Crystal	System	Method	Remark	Stable charge with the Fermi level at the VBM of amorphous InGaZnO4 [e]
an O vacancy with added N near the interface of amorphous SiO2 on amorphous InGaZnO4	0.8 Å into the amorphous InGaZnO4 from interface 1	HSE06 hybrid DFT	one site in one model; shallow levels aren't counted; includes a wider rearrangement of the stack; a more oxidized form may be more stable	5
O vacancy with added N near the amorphous Al2O3/amorphous InGaZnO4 interface	a-Al2O3 side of interface 1, d = 1.2 Å	r2SCAN meta-GGA	one site in one model; shallow levels aren't counted; the passivant doesn't stay bonded at the defect; includes a wider rearrangement of the stack; a more oxidized form may be more stable	5